Simulation summary

Within PBEsol, In₂GaAlSb₄ (Pm) (+1.6% biaxial strain in the (100) plane) is found to have a longest Sb–neighbour distance in the first coordination sphere of 2.842 Å and a strain along the (100) plane normal of -1.615 %.
Within PBE+D3(BJ), SbSBr (Pnma) (-1.2% biaxial strain in the (100) plane) is found to have a longest Sb–neighbour distance in the first coordination sphere of 2.937 Å and a strain along the (100) plane normal of 0.979 %.
Within PBEsol, orthorhombic ZnSb (Pbca, #61) (at 4 GPa) is found to have a longest Sb–neighbour distance in the first coordination sphere of 2.804 Å and a relative change in volume ΔV/V$_{0}$ of -5.897 %.
Sb$_{2}$Se$_{3}$ (Pnma, #62) (+1.5% uniaxial strain along [010]) was studied in PBE+D3(BJ), where its longest Sb–neighbour distance in the first coordination sphere equals 3.115 Å and its ⟨ε$_{⊥}$⟩ equals -0.504 %.
CdSb (Pbca, #61) was studied in PBE, where its longest Sb–neighbour distance in the first coordination sphere equals 3.171 Å.
Within LDA, Sb$_{4}$S$_{3}$Te$_{3}$ (Immm, #71) (at 2 GPa) is found to have a longest Sb–neighbour distance in the first coordination sphere of 3.178 Å and a relative change in volume ΔV/V$_{0}$ of -3.390 %.
Ga2AlSb3 (Pm) (-1% uniaxial strain along [001]) was studied in r2SCAN, where its longest Sb–neighbour distance in the first coordination sphere equals 2.668 Å and its ⟨ε$_{⊥}$⟩ equals 0.194 %.
CuK$_{2}$Sb (Cmcm, #63) (+2% biaxial strain in the (001) plane) was studied in r2SCAN, where its longest Sb–neighbour distance in the first coordination sphere equals 2.507 Å and its strain along the (001) plane normal equals -1.759 %.
Within PBEsol, In$_{3}$PAsSb (Cm, #8) (+2.4% biaxial strain in the (100) plane) is found to have a longest Sb–neighbour distance in the first coordination sphere of 2.821 Å and a strain along the (100) plane normal of -1.651 %.
SnGeSb4Te8 (C2/m) (+1% biaxial strain in the (100) plane) was studied in rev-vdW-DF2, where its longest Sb–neighbour distance in the first coordination sphere equals 3.256 Å and its strain along the (100) plane normal equals -1.103 %.
BiSbSeTe$_{2}$ (P2$_{1}$/m, #11) (+0.8% biaxial strain in the (010) plane) was studied in PBE+D3(BJ), where its longest Sb–neighbour distance in the first coordination sphere equals 3.260 Å and its strain along the (010) plane normal equals -0.441 %.
Within PBE, ScYSb$_{4}$ (Amm2, #38) is found to have a longest Sb–neighbour distance in the first coordination sphere of 3.790 Å.
TaSb$_{2}$VO$_{10}$ (Amm2, #38) (+2.25% biaxial strain in the (010) plane) was studied in PBEsol, where its longest Sb–neighbour distance in the first coordination sphere equals 2.030 Å and its strain along the (010) plane normal equals -0.512 %.
Within PBE, BiSbSe$_{3}$ (Cc, #9) (-2% biaxial strain in the (100) plane) is found to have a longest Sb–neighbour distance in the first coordination sphere of 2.738 Å and a strain along the (100) plane normal of 2.215 %.
Within PBEsol, InGaAsSb (Pmm2) (-1.6% biaxial strain in the (100) plane) is found to have a longest Sb–neighbour distance in the first coordination sphere of 2.761 Å and a strain along the (100) plane normal of 1.178 %.
Within PBEsol, Ag$_{3}$Sb (Pmmn, #59) (+2% biaxial strain in the (010) plane) is found to have a longest Sb–neighbour distance in the first coordination sphere of 3.088 Å and a strain along the (010) plane normal of -2.033 %.
Within PBEsol, Al$_{4}$PAs$_{2}$Sb (Pmm2, #25) is found to have a longest Sb–neighbour distance in the first coordination sphere of 2.642 Å.
AlBNSb (Cm, #8) (-0.75% uniaxial strain along [010]) was studied in r2SCAN, where its longest Sb–neighbour distance in the first coordination sphere equals 2.254 Å and its ⟨ε$_{⊥}$⟩ equals 0.159 %.
Within r2SCAN, Al8As7Sb (Pm) (+1.2% uniaxial strain along [010]) is found to have a longest Sb–neighbour distance in the first coordination sphere of 2.639 Å and a ⟨ε$_{⊥}$⟩ of -0.283 %.
beta-SbO2 (C2/c) (-1.5% uniaxial strain along [100]) was studied in PBEsol, where its longest Sb–neighbour distance in the first coordination sphere equals 2.210 Å and its ⟨ε$_{⊥}$⟩ equals 0.310 %.